Calculated properties

formula & case & method & remark & v$_L$ along c at constant D [km/s] \\
\hline
wurtzite-type ZnO with lithium substituted on 16.7% and gallium on 16.7% of the cation sites & stress-free, one quasi-random Zn32Li8Ga8O48 cell & DFT (PBEsol) & not checked against measurements & 6.02 \\
wurtzite-type GaN with magnesium substituted on 16.7% and tin on 16.7% of the cation sites & stress-free, one quasi-random Ga32Mg8Sn8N48 cell & DFT (LDA) & not checked against measurements & 7.48 \\